DFT results

[HISS] an In vacancy with added 3 H near the interface of amorphous HfO2 on amorphous In2O3, 3.0 Å into the amorphous In2O3 from interface 1 (remark: one site in one model; a metastable level in HSE06; the glass itself may hold the carrier; includes a wider rearrangement of the stack; an unsure charge correction; the same calculation in HSE06 missed its lab check): trap energy E_T − E_V for the +6/+4 transition, with respect to the a-In₂O₃ valence band = 2.51 eV